According to DFT-PBEsol, Al2NbW5 [Cmmm] (remark: without LO-TO splitting) has a highest zone-center phonon of 347 cm-1.
According to DFT-r2SCAN, Li2Ti7Nb6O30 [P3] (-1.5% uniaxial strain along [1-100]) (remark: doubtful: the cell isn't fully relaxed) has a hole mass (harmonic mean over directions) of 3.446 m_e, an energy relative to the unstrained cell of 1.289 meV/atom and a uniaxial stress, positive in tension of -2.454 GPa.
At the HSE06+D3(BJ) level, C20H8N2S4 [P2_1] (at 1.5 GPa) shows a computed smallest direct gap of 2.442 eV.
According to DFT-r2SCAN, Sc4Ag2MgAl [R-3m] has a volume of 20.7 Å³/atom.
According to r2SCAN+rVV10, AlB4Sb3P2 [Fmm2] has a density of 4.118 g/cm³, a mean distance to the nearest neighbour of 2.045 Å, a lattice constant a of 3.383 Å, a lattice constant b of 6.431 Å, a lattice constant c of 36.88 Å and a mean distance from the Sb site to its first shell of neighbours of 2.145 Å.
At the DFT-HSE06 level, Rh4Ru [R-3m] shows a density of states within about 0.2 eV of the Fermi level of 0.877 states/eV per atom.
According to HSE06+D3(BJ), CdSn3O4 [I4mm] (remark: doubtful: it includes the strain energy of another functional's geometry) has a formation energy of -1.17 eV/atom.
According to EAM (force field), TiPt7 [Fm-3m] (remark: without LO-TO splitting) has a highest zone-center phonon of 253 cm-1.
According to PET-OMAD-S (machine-learned potential), ZrTi5AlP2 [Amm2] has a lowest optical phonon at the zone centre (negative if imaginary) of 64.03 cm⁻¹.
At the DFT-PBEsol level, scheelite-type barium molybdate (+3% biaxial strain in the (001) plane, other dimensions held) shows an energy relative to the unstrained cell of 12.06 meV/atom and a mean in-plane stress, positive in tension of 3.792 GPa.
At the DFT-PBEsol level, iron telluride [P6_3/mmc] shows a formation energy of 0.00 eV/atom.
According to optPBE-vdW, TeSe2 [P4_12_12] has an onset of strong absorption (10 per μm) of 1.193 eV, a reflectance at 589 nm of 55.77 %, a refractive index at 589 nm of 4.688, an extinction coefficient at 589 nm of 3.169, a refractive index at 193 nm of 1.368 and an extinction coefficient at 193 nm of 1.137.